First-principles data

amorphous Si₃N₄ film surface with NH₂ and NH site densities of 4.3 and 4.3 nm⁻², respectively, reaction Ru(PhEt)(Et-chd) → Ru(PhEt)* + Et-chd (Ru(PhEt)(Et-chd) = (1-ethyl-1,4-cyclohexadiene)(ethylbenzene)ruthenium) at a full inhibitor layer of acetic acid (bound by AcOH + NH2* → C2H3O2* + NH3; 4.3 per nm²), less one molecule per cell,, A = 1.16 nm² per cell; rev-vdW-DF2//r2SCAN+rVV10 (remark: not checked against measurements; crowded by its periodic images; from a constrained structure, not a true saddle; its edge-sharing tetrahedra may be unusually reactive; one patch of a glass that a learned potential made; the slab has a lower form); ΔE‡ (from the adsorbed state) 2.02 eV
amorphous InGaZnO₄ with 6.9 OH/nm², reaction C3H9OSi* + H* → C3H10OSi at a full inhibitor layer of (dimethylamino)trimethylsilane (bound by SiMe3(NMe2) + H* → SiC3H9* + C2H7N; 3.4 per nm²), A = 1.16 nm² per cell; optB88-vdW//r2SCAN+rVV10 (remark: r2SCAN+rVV10 missed its lab check on layers' densities and losses; one patch of a glass that a learned potential made; the saddle may be that of another motion; the slab has a lower form); Ea 1.33 eV
otherwise H-terminated 4H-SiC(0001̄) with bilayer steps, reaction PH3(g) → PH2* + H* (dissociative adsorption; PH2 goes to the Si atom and H to the C atom) at an atom of a step's edge and a top atom bonded to it (bare Si and bare C), A = 2.62 nm² per surface cell; HSE06-D3(BJ)//r2SCAN+rVV10 (remark: r2SCAN+rVV10 missed its lab check on barriers); transition-state energy relative to the adsorbed state 0.63 eV; transition state energy with respect to the isolated reactants -0.37 eV; ΔE‡_rev 2.75 eV
silicon (100) surface, 2×1 dimer reconstruction, with one hydrogen atom on each dimer atom, reaction Si-H* + SiH3Me → Si-SiH2Me* + H2 (SiH3Me = methylsilane), A = 1.18 nm² per cell; rev-vdW-DF2//r2SCAN+rVV10 (remark: r2SCAN+rVV10 missed its lab check on barriers); ΔE‡ (from the adsorbed state) 2.19 eV; TS energy relative to separated reactants 1.94 eV
H-covered Si₀.₅Ge₀.₅(100) surface (2×1, 1 H on each dimer atom), etch step (*Ge)(*GeH)(*Si)SiH + H2O(g) → (*Ge)(*GeH)SiH(OH) + *SiH (H2O breaking the Si-Si back bond), target Si bound before the step to H at 1.49 Å, another Si at 2.36 Å and two Ge neighbours at 2.40 and 2.45 Å, 2.36 Å bond severed, in-plane cell area 1.22 nm²; r2SCAN+rVV10 (remark: this method missed its lab check on barriers; one random arrangement of the alloy); intrinsic activation barrier (referenced to the adsorbed reactants) 1.55 eV; barrier height relative to the separated reactants 1.29 eV; backward activation energy Ea,b 1.48 eV; overall energy barrier (largest rise from any state to a later one) 1.55 eV
Ge(111):H with one H bonded to each outermost Ge, reaction Ge-H* + HfCl4 → Ge-HfCl3* + HCl (ligand exchange on a hydrogen-ended surface), A = 1.25 nm² per surface cell; RPBE//r2SCAN+rVV10 (remark: not checked against measurements); transition-state energy relative to the adsorbed state 1.86 eV; transition state energy with respect to the isolated reactants 2.25 eV; reverse barrier from the adsorbed products 0.35 eV; Ea,overall incl. desorption (largest energy increase from any state to a later one) 2.25 eV
amorphous HfO₂ with 6.7 OH/nm², reaction O-H* + Ru(dmpd)2 → O-Ru(dmpd)* + Hdmpd (Ru(dmpd)2 = bis(2,4-dimethylpentadienyl)ruthenium), A = 1.19 nm² per cell; r2SCAN+rVV10 (remark: this method missed its lab check on barriers; an approximate top, which may be no true saddle; one patch of a glass that a learned potential made; the saddle may be that of another motion); ΔE‡ (from the adsorbed state) 1.47 eV; TS energy relative to separated reactants -0.02 eV
O-bound Ru(CO)₃(TMM·H) complex from the reaction of Ru(TMM)(CO)₃ (TMM = trimethylenemethane) with surface O-H on amorphous Ta₂O₅ having 4.7 OH per nm², reaction Ru(CO)3(tmm·H)* + H2 → Ru(CO)2(tmm·H)(H2)* + CO, A = 1.27 nm² per cell; HSE06-D3(BJ)//r2SCAN+rVV10 (remark: not checked against measurements; a lower path may exist; one patch of a glass that a learned potential made; the slab has a lower form); ΔE‡ (from the adsorbed state) 1.16 eV; TS energy relative to separated reactants 0.83 eV
amorphous SiO2 with 4.1 OH per nm², reaction O-H* + BCl3 → O-BCl2* + HCl (first ligand exchange), 1.45 nm² cell; ωB97M-V//r2SCAN+rVV10 (remark: r2SCAN+rVV10 missed its lab check on barriers; one patch of a glass that a learned potential made); transition-state energy relative to the adsorbed state 0.37 eV; transition state energy with respect to the isolated reactants -0.43 eV; Eb,rev from an intermediate state 0.42 eV; Ea,overall incl. desorption (largest energy increase from any state to a later one) 0.37 eV
amorphous Al₂O₃ with 7.2 × 10¹⁴ F atoms/cm², reaction aniline → NHPh* + H* (by N-H scission), A = 1.11 nm² per cell; r2SCAN+rVV10 (remark: this method missed its lab check on barriers; includes a rearrangement of the surface; one patch of a glass that a learned potential made; the slab has a lower form); ΔE‡ (from the adsorbed state) 1.88 eV
bare TiN(100), reaction Ru(dmbd)(CO)3 → Ru(dmbd)(CO)2* + CO* (Ru(dmbd)(CO)3 = tricarbonyl(2,3-dimethylbutadiene)ruthenium) at a full inhibitor layer of butanethiol (bound by BuSH → C4H9S* + ½ H2; 5.6 per nm²), 1.78 nm² cell; optB88-vdW//r2SCAN+rVV10 (remark: not checked against measurements; from a constrained structure, not a true saddle; its electronic state is in doubt; the inhibitors move aside, over an unknown barrier; the reference layer relaxed to a lower form); ΔE‡ (from the adsorbed state) 6.25 eV
amorphous WO₃ with 4.1 OH/nm² (model of the native oxide on W), reaction C3H9Si* + H2 → C3H10Si + H* at a full inhibitor layer of (dimethylamino)trimethylsilane (bound by SiMe3(NMe2) + H* → SiC3H9* + C2H7N; 2.7 per nm²), A = 1.46 nm² per cell; rev-vdW-DF2//r2SCAN+rVV10 (remark: r2SCAN+rVV10 missed its lab check on layers' densities and losses; a higher saddle may lie on the way; one patch of a glass that a learned potential made); ΔE‡ (from the adsorbed state) 2.23 eV; TS energy relative to separated reactants 2.15 eV
model native oxide of Mo: a-MoO₃, 4.1 OH nm⁻², reaction OH* + aniline → NHPh* + H2O, A = 1.46 nm² per cell; HSE06-D3(BJ)//r2SCAN+rVV10 (remark: r2SCAN+rVV10 missed its lab check on barriers; an electron probably moves on adsorption; one patch of a glass that a learned potential made; the adsorbed molecule is an ion); ΔE‡ (from the adsorbed state) 1.78 eV
hydroxylated hexagonal La₂O₃(0001) at a coverage of 10.0 OH per nm², reaction O-H* + AlCl3 → O-AlCl2* + HCl (first ligand exchange), A = 1.20 nm² per surface cell; RPBE//r2SCAN+rVV10 (remark: r2SCAN+rVV10 missed its lab check on barriers; the saddle may be that of another motion); activation energy referenced to an intermediate 1.18 eV; transition state energy with respect to the isolated reactants -1.59 eV; Eb,rev from an intermediate state 0.82 eV; Ea,overall incl. desorption (largest energy increase from any state to a later one) 1.18 eV
native oxide of Co metal (wurtzite CoO(0001) model, 5.7 bridging OH groups per nm²), reaction MoCl5 → MoCl4* + Cl* at a full inhibitor layer of acetic acid (bound by AcOH + OH* → C2H3O2* + H2O; 5.7 per nm²), A = 1.40 nm² per cell; r2SCAN+rVV10 (remark: not checked against measurements; a higher saddle may lie on the way; from a constrained structure, not a true saddle; its electronic state is in doubt; the adsorbed precursor is ionized, so this holds only at about one per cell; the constraint may raise the top); ΔE‡ (from the adsorbed state) 2.41 eV
clean Co(0001), reaction Cl* + SiMe3* → SiMe3Cl (ligand's removal by a reducing agent's fragment; following SiMe3Cl → SiMe3* + Cl*; the grafted Si is bonded to three Co of the surface), A = 0.84 nm² per surface cell; RPBE//r2SCAN+rVV10 (remark: not checked against measurements); Ea 1.21 eV; reverse barrier from the adsorbed products 0.97 eV; Ea,overall incl. desorption (largest energy increase from any state to a later one) 1.21 eV
bare TiSi₂(001) in the C54 phase, reaction BuSH → SBu* + H* (by S-H scission; BuSH = butanethiol), A = 1.57 nm² per cell; optB88-vdW//r2SCAN+rVV10 (remark: r2SCAN+rVV10 missed its lab check on barriers; the slab has a lower form); ΔE‡ (from the adsorbed state) 0.32 eV; TS energy relative to separated reactants -1.11 eV
H-covered AlN(000-1), reaction SiH4(g) + H* → SiH3* + H2(g) (exchange with a surface group; the molecule's H atom bonds to the surface group's H atom, and the rest of the molecule stays on the surface) at a surface N atom, H on three top atoms in four, 1.00 nm² cell; rev-vdW-DF2//r2SCAN+rVV10 (remark: not checked against measurements); transition-state energy relative to the adsorbed state 0.75 eV; transition state energy with respect to the isolated reactants 0.42 eV; reverse barrier from the adsorbed products 0.80 eV; Ea,overall incl. desorption (largest energy increase from any state to a later one) 0.75 eV
adsorbate-free Ge(001)-(2×1), reaction As (second layer) + Ge (top layer) → As (top layer) + Ge (second layer) (direct exchange between the top two layers; the two bonded atoms swap places directly, with no adatom or vacancy to help), A = 2.56 nm² per surface cell; rev-vdW-DF2//r2SCAN+rVV10 (remark: not checked against measurements); Ea 1.04 eV; ΔE‡_rev 1.39 eV
Au(111) with a terrace F coverage of 7.7 nm⁻², etch step *AuF2 + *F → AuF3(g) (the Au is an adatom, and takes F from the terrace), surface area of 1.16 nm² per cell; RPBE//r2SCAN+rVV10 (remark: not checked against measurements; a higher saddle may lie on the way; a lower path may exist; a structure isn't fully relaxed); Ea 0.56 eV; reverse barrier from the adsorbed products 0.52 eV
amorphous Si₂N₂O substrate exposing 1.7 NH₂, 3.4 OH and 3.4 NH sites per square nanometer, reaction N-H* + SiH3Cl → N-SiH3* + HCl, A = 1.18 nm² per cell; ωB97M-V//r2SCAN+rVV10 (remark: r2SCAN+rVV10 missed its lab check on barriers; its edge-sharing tetrahedra may be unusually reactive; one patch of a glass that a learned potential made; the saddle may be that of another motion; the slab has a lower form); ΔE‡ (from the adsorbed state) 0.72 eV; TS energy relative to separated reactants 0.23 eV
clean W(110), reaction MoCl5 → MoCl4* + Cl* at a full inhibitor layer of p-toluidine (bound by toluidine → C7H8N* + ½ H2; 2.0 per nm²), A = 1.48 nm² per cell; r2SCAN+rVV10 (remark: not checked against measurements; the adsorbed precursor is ionized, so this holds only at about one per cell; the inhibitors move aside, over an unknown barrier); ΔE‡ (from the adsorbed state) 2.97 eV
Ta(110) with a terrace Cl coverage of 3.3 nm⁻², etch step *TaCl3 + *Cl → TaCl4(g) (the Ta is an adatom, and takes Cl from the terrace), surface area of 1.23 nm² per cell; RPBE//r2SCAN+rVV10 (remark: not checked against measurements; a structure isn't fully relaxed; its electronic state is in doubt); Ea 0.75 eV; reverse barrier height referenced to an intermediate 0.05 eV
hydroxylated monoclinic ZrO2(-111), with 4.5 bridging OH per nm², carrying the product of O-H* + Ru(tmm)(CO)3 → O-Ru(CO)3(tmm·H)*, reaction Ru(CO)3(tmm·H)* + H2 → RuH(CO)3* + tmm·H2, A = 1.33 nm² per cell; optB88-vdW//r2SCAN+rVV10 (remark: not checked against measurements); ΔE‡ (from the adsorbed state) 1.27 eV; TS energy relative to separated reactants 1.12 eV; ΔEr for forming the adsorbed products from the non-interacting reactants -0.52 eV; overall reaction energy, separated reactants to separated products 0.63 eV; reaction energy from the separated reactants to the separated products, with the surface annealed -0.50 eV; energy of desorption of the volatile product 1.15 eV